With r2SCAN on r2SCAN+rVV10 geometries, we obtain for intact adsorbed Al(OiPr)3 on low-cristobalite SiO₂ (101) facet terminated by single silanols at 4.9/nm² (coverage = 0.61/nm2) a vacuum level (VL) shift due to the adsorbate, referenced to the adsorbate-free surface of -0.18 eV. With r2SCAN on r2SCAN+rVV10 geometries, we obtain for the adsorbed product of the step O-Hf(C5H5)(NMe2)2* + O3 → O-Hf(C5H5)(NMe2)(NMeCH2-OOOH)* (earlier: HfCp(NMe2)3 binds at O-H and loses NMe2 as HNMe2) on hydroxylated monoclinic HfO2(-111), with 2.3 terminal OH and 2.3 bridging OH per nm² (coverage 0.76 per nm²) (remark: the product may have lower forms) a vacuum level (VL) shift due to the adsorbate, referenced to the adsorbate-free surface of -0.49 eV.